OH-terminated amorphous SiO2 (4.1 OH nm⁻²), C atom (in a molecule with no bond to the surface; bonded to 3 H and C; one of 3 alike) of intact adsorbed tBuCOOH, adsorbed at a surface density of 0.69 × 10¹⁴ per cm²
functional: r²SCAN ΔSCF on r²SCAN+rVV10 geometries
remark: its lab check passed, but had no case like this; one small patch, and a learned potential made the glass; the surface is metastable, as it has a lower form
C 1s core-electron binding energy (CEBE) from the adsorbate-free substrate's vacuum level on a scale anchored to one measured line: 290.11 eV